compound  case  theory  remark  lowest principal value of the elastic dipole (positive if it expands the crystal) (charge +2, Fermi level at the valence band top) [eV]  middle principal value of the elastic dipole (positive if it expands the crystal) (charge +2, Fermi level at the valence band top) [eV]  highest principal value of the elastic dipole (positive if it expands the crystal) (charge +2, Fermi level at the valence band top) [eV]
4H-carborundum  complex of a fluorine atom occupying a carbon lattice site and an arsenic atom occupying a silicon lattice site, lowest-energy structure taken separately for each charge  HSE06  not checked against measurements  1.0  8.5  22.2